According to r2SCAN+rVV10, Rb2B2S5 in No. 62 has a valence-band separation E_v1 − E_v2 of 0.00 eV.